Sr<sub>2</sub>Bi<sub>2</sub>O<sub>2</sub>Se<sub>3</sub> (010) in C2/m, monoclinic, thickness t = 4.1 Å by HSE06 hybrid DFT → calculated band-gap energy 3.08 eV